| compound | system | method | remark | result |
|---|---|---|---|---|
| clean (1̄11) facet of m-HfO₂ | etch step *HfBr + HBr(g) → *HfBr-Br + H (on 1 O) (HBr splitting its H-Br bond; once the site has reacted with 1 HBr), cell area 1.31 nm² | ωB97M-V//r2SCAN+rVV10 | not checked against measurements; other bonds change too; the product isn't quite the equation's | reaction energy relative to the separated reactants -1.08 eV |
| CH₄(a) → CH₃(a) + H(a) on the Mo(111) facet | - | rev-vdW-DF2 | not checked against measurements | reaction energy relative to isolated adsorbed species, without coadsorbate interactions -0.36 eV |
| the reaction CH3Br* → CH3* + Br* on Si-terminated hexagonal MoSi2(10-11) | - | rev-vdW-DF2 | not checked against measurements; the surface itself rearranges | reaction energy relative to isolated adsorbed species, without coadsorbate interactions -1.81 eV |
| the reaction HCO* → CO* + H* on Ru(10-11) | - | optB88-vdW//rev-vdW-DF2 | not checked against measurements | reaction energy relative to isolated adsorbed species, without coadsorbate interactions -0.60 eV |
| bare (110) face of tungsten | reaction Ru(tmm)(CO)3 → Ru(tmm)(CO)3* (between the inhibitors; Ru(tmm)(CO)3 = tricarbonyl(trimethylenemethane)ruthenium) at a full inhibitor layer of butanal (bound by butanal → C4H7O* + ½ H2; 4.0 per nm²), less one molecule per cell,, supercell area of 1.48 nm² | rev-vdW-DF2//r2SCAN+rVV10 | not checked against measurements; the inhibitors move aside, over an unknown barrier | reaction energy from the separated reactants to the adsorbed products -1.94 eV |
| Si₀.₅Ge₀.₅(100) 2×1 with a single Cl bonded to each dimer atom | etch step (*Si)2GeCl2 + Cl(g) → (*Si)GeCl3 + *Si• (Cl• breaking the Ge-Si back bond, from the Ge side; once the site has reacted with 1 Cl2), starting geometry around one Ge atom: Ge-Cl bonds of 2.14 and 2.24 Å, Ge-Si bonds of 2.37 and 2.46 Å, in a cell of 1.22 nm² | RPBE//r2SCAN+rVV10 | not checked against measurements; includes the strain of a crowded layer; its electronic state is in doubt; one random arrangement of the alloy; without the halogen atom's spin-orbit coupling | reaction energy from the separated reactants to the product, at the best site found -1.60 eV |
| the reaction Ta(N(CH3)2)2(NH)* → Ta(N(CH3)2)(NH)* + N(CH3)2* on N-terminated ε-TaN(10-11) | - | r2SCAN+rVV10//rev-vdW-DF2 | this method puts whole depositions too far uphill | reaction energy relative to isolated adsorbed species, without coadsorbate interactions 0.39 eV |
| amorphous Si3N4 | reaction Si-N + HF → Si-F + H-N of one molecule with one Si-N bond, at one 1.75 Å bond picked as typical, with the attacked Si bonded to 4 N, and the leaving N to 3 Si at angles of 113° and 123° to the bond | rev-vdW-DF2 on r2SCAN+rVV10 geometries | the same calculation in r2SCAN+rVV10 missed its lab check on reaction energies; a learned potential made the glass; other bonds change too; the molecule splits at another bond first; the attacked bond doesn't fully break | ΔEr with respect to the isolated gas molecule and the empty glass host (exothermic if < 0) 0.02 eV |
| amorphous WO3 with 4.1 OH per nm² (a model of tungsten's native oxide) | reaction Hf(OtBu)4 → Hf(OtBu)3* + OtBu* (Hf(OtBu)4 = tetrakis(tert-butoxo)hafnium), 1.46 nm² cell | HSE06-D3(BJ)//r2SCAN+rVV10 | not checked against measurements; one patch of a glass that a learned potential made | reaction energy from the separated reactants to the adsorbed products -1.65 eV |
| reaction cyclo[CH2CH2CH2CH2CH]* → cyclo[CH2CH2CH2CHCH]* + H* on Si-terminated C49-TiSi2(021) (axes a < c < b) | - | RPBE//rev-vdW-DF2 | not checked against measurements | reaction energy relative to isolated adsorbed species, without coadsorbate interactions 0.28 eV |
| reaction (Cp)* → CHCHCHCHCH* on Rh(111) precovered with 3.0 I per nm² | A = 1.01 nm² | r2SCAN+rVV10//rev-vdW-DF2 | not checked against measurements; the slab's lower magnetic state isn't used | reaction energy relative to isolated adsorbed species, without coadsorbate interactions 0.44 eV |
| Nb(110) with its terrace covered by 3.3 Br per nm² | etch step *NbBr + *Br → NbBr2(g) (the Nb is an adatom, and takes Br from the terrace), cell area 1.23 nm² | rev-vdW-DF2//r2SCAN+rVV10 | not checked against measurements | reaction energy to the adsorbed products, before desorption -0.10 eV |
| clean TiN(100) | reaction nPrCOOH → C4H7O2* + H* (by O-H scission, with the H going to the surface's N; nPrCOOH = butanoic acid), supercell area of 1.16 nm² | RPBE//r2SCAN+rVV10 | not checked against measurements | reaction energy from the separated reactants to the adsorbed products -0.64 eV |
| OH-terminated amorphous Al₂O₃ (7.2 OH nm⁻²) | reaction AlMe2(OiPr) → AlC5H13O(H)* (in which the surface's O-H bond parts, with what it took from the surface in brackets; AlMe2(OiPr) = isopropoxodimethylaluminium), supercell area of 1.11 nm² | ωB97M-V//r2SCAN+rVV10 | not checked against measurements; one patch of a glass that a learned potential made; the slab has a lower form | reaction energy from the separated reactants to the adsorbed products -2.56 eV |
| CH₂C(CH₂)NH* ⟶ CH₂C(CH₂)N* + H* at the Ni-terminated (100) facet of δ-phase Ni₂Si (lattice constants b < a < c) | - | optB88-vdW//rev-vdW-DF2 | not checked against measurements | reaction energy relative to isolated adsorbed species, without coadsorbate interactions 0.20 eV |
| Al(N(CH₃)₂)2(ad) + IrF₆(ad) → Al(N(CH₃)₂)2F(ad) + IrF₅(ad) on IrAl(110) (Al/Ir-terminated) | - | r2SCAN+rVV10//rev-vdW-DF2 | this method puts whole depositions too far uphill; the surface itself rearranges | reaction energy relative to isolated adsorbed species, without coadsorbate interactions -2.79 eV |
| a-Si₂N₂O (NH₂: 1.7 nm⁻², OH: 3.4 nm⁻², NH: 3.4 nm⁻²) | reaction O-H* + SiMe3(NMe2) → O-SiMe3* + HNMe2 (SiMe3(NMe2) = (dimethylamino)trimethylsilane), supercell area of 1.18 nm² | rev-vdW-DF2//r2SCAN+rVV10 | not checked against measurements; its edge-sharing tetrahedra may be unusually reactive; one patch of a glass that a learned potential made; the slab has a lower form | reaction energy from the separated reactants to the adsorbed products -1.22 eV; reaction energy from the separated reactants to the separated products -0.88 eV; product desorption energy 0.34 eV |
| SiN* → N* + Si* on Ni/Si-terminated NiSi(111) | - | RPBE//rev-vdW-DF2 | not checked against measurements | reaction energy relative to isolated adsorbed species, without coadsorbate interactions -0.43 eV |
| step in which adsorbed CH₃C(O)O and adsorbed O react to give adsorbed CH₂C(O)O and adsorbed OH on Cu(111) | - | optB88-vdW//rev-vdW-DF2 | not checked against measurements | reaction energy relative to isolated adsorbed species, without coadsorbate interactions 0.68 eV |
| Si(100)-(2×1), with one Cl on each dimer atom | etch step (*Ge)2(*GeCl)SiCl + Cl(g) → (*Ge)2SiCl2 + *GeCl• (Cl• breaking the Si-Ge dimer bond, from the Si side; Ge in place of three of the site's Si neighbours), 1.18 nm² cell | RPBE//r2SCAN+rVV10 | not checked against measurements; other bonds change too; without the halogen atom's spin-orbit coupling | reaction energy relative to the separated reactants -0.89 eV |
| SiClN(C(CH₃)(NCH₃))(CH₃)* → SiN(C(CH₃)(NCH₃))(CH₃)* + Cl* on the Ru/Si-terminated (110) surface of CsCl-type RuSi | - | optB88-vdW//rev-vdW-DF2 | not checked against measurements | reaction energy relative to isolated adsorbed species, without coadsorbate interactions 0.96 eV |
| Pt(111) with its terrace covered by 8.4 F per nm² | etch step *PtF4 + *F → PtF5(g) (the Pt is an adatom, and takes F from the terrace), cell area 1.07 nm² | rev-vdW-DF2//r2SCAN+rVV10 | not checked against measurements; its electronic state is in doubt; the open-shell product is less sure | net reaction energy after product desorption 2.77 eV; desorption energy (E_des) of the gas-phase product 2.58 eV |
| CH₃CH₂CH₂CH(a) → CH₃CH₂CH₂C(a) + H(a) on Al₃Sc(111)-Al/Sc | - | RPBE//rev-vdW-DF2 | not checked against measurements | reaction energy relative to isolated adsorbed species, without coadsorbate interactions 0.61 eV |
| the reaction TiBr* → Ti* + Br* on Al-terminated γ-TiAl(110) | - | rev-vdW-DF2 | this method puts whole depositions too far uphill | reaction energy relative to isolated adsorbed species, without coadsorbate interactions 0.86 eV |